DFT results

Calculations on ReSTe in No. 187 with PBE+D3(BJ) yield an E_f of -0.06 eV/atom.
As measured, CoSi (P213) has a formation enthalpy of -100.4 kJ/mol (298 K). With DFT-PBE, we obtain for epsilon-CoSi an E_f of -0.58 eV/atom.
With DFT-PBE, we obtain for H₂NbO₆Sb in No. 148 an E_f of -1.46 eV/atom.
Calculations on Cl₂Cr₂OTe in No. 25 with rev-vdW-DF2 yield an E_f of -0.83 eV/atom.
Calculations on S₄SiZr in No. 166 with DFT-PBEsol yield an E_f of -0.64 eV/atom.
With PET-OMat-S+D3(BJ) (machine-learned potential), we obtain for Sc4CdAs4S in R3m an E_f of -0.78 eV/atom.
With DFT (r2SCAN), we obtain for AlRe₃ in No. 225 (remark: doubtful: it includes the strain energy of another functional's geometry) an E_f of -0.05 eV/atom.
Experiment gives F2Hg (cubic, Fm-3m) a formation enthalpy of -422.6 kJ/mol (298 K). With PET-MAD-S 1.6+D3(BJ) (machine-learned potential), we obtain for F₂Hg in No. 136 an E_f of -1.59 eV/atom.
With PET-MAD-S 1.6 (machine-learned potential), we obtain for PbSc₂ in No. 194 an E_f of -0.48 eV/atom.
With PBE+U, we obtain for BiCo₃Li₄O₈ in No. 12 an E_f of -1.68 eV/atom.
With optB88-vdW, we obtain for Sr2NbSnO6 in I4/m an E_f of -2.86 eV/atom.
Calculations on ordered Cd₀.₇₅Hg₀.₂₅Te in No. 156 with DFT-PBEsol yield an E_f of -0.31 eV/atom.
Calculations on AgAuIn₂ in No. 65 with DFT (LDA) yield an E_f of 0.03 eV/atom.
Calculations on As₂SeTe₂ in No. 12 with PET-OMAD-S (machine-learned potential) (remark: doubtful: it includes the strain energy of another functional's geometry) yield an E_f of 0.01 eV/atom.
Calculations on HfS₆SnZr in No. 156 with PBE+D3(BJ) yield an E_f of -1.31 eV/atom.
Calculations on ordered Na₀.₅Li₀.₅Zr₂O₄ in No. 216 with AM05 (remark: doubtful: it includes the strain energy of another functional's geometry) yield an E_f of -3.03 eV/atom.